Task: estimate the HSE06 result for the NiPt5 (010) surface (space group Cmmm, orthorhombic) (t_film = 17.4 Å).
Answer: net magnetization 0.41 μB per atom

Q: What does r2SCAN give for MnCu2Zn6 (space group C2/m) (remark: not the ground state)?
A: The net magnetization is 0.42 μB per atom.

Q: What does PBEsol give for the Fe3Ti2Zr (110) surface (space group P4/mmm, tetragonal) (t_film = 4.2 Å)?
A: The net magnetization is 0.34 μB per atom.

Task: estimate the PBEsol+SOC result for the fcc H2Np (111) surface (t_film = 11.8 Å) (remark: not the ground state; doubtful: differences from other cells or methods may come from unequal k-meshes, smearings or other settings).
Answer: net magnetization 1.18 μB per atom

Task: estimate the r2SCAN result for Cu2NiRh (space group I-4m2, tetragonal).
Answer: net magnetization 0.35 μB per atom

Q: What does PBEsol give for the (100) surface of PrPd2Si2 (space group I4/mmm) (4.1 Å film) (remark: not the ground state)?
A: The net magnetization is 0.50 μB per atom.

Q: What does r2SCAN give for the (110) surface of Pd5Ni (space group P4/mmm) (3.8 Å film)?
A: The net magnetization is 0.48 μB per atom.

Q: What does r²SCAN+D3(BJ)-ATM give for the O3SiV (001) surface (space group C2/c, monoclinic) (t_film = 7.4 Å) (remark: not the ground state)?
A: The net magnetization is 0.47 μB per atom.

Task: estimate the r2SCAN result for HfMn3NbTi (space group I4/mmm, tetragonal) (remark: doubtful).
Answer: net magnetization 0.33 μB per atom

Task: estimate the SOGGA result for Co2Ge2Tm (space group I4/mmm, tetragonal).
Answer: net magnetization 0.27 μB per atom

Task: estimate the PBEsol result for B2C2FeMn3 (space group Pm, monoclinic).
Answer: net magnetization 0.70 μB per atom

Task: estimate the r2SCAN result for the (001) surface of Y2FeC2 (space group C2/m) (16.9 Å film).
Answer: net magnetization 0.20 μB per atom